DFT results

CaCu2S2 (space group P-3m1) by r2SCAN -> Ca phonon band center 191 1/cm, Cu phonon band center 96 1/cm, S phonon band center 248 1/cm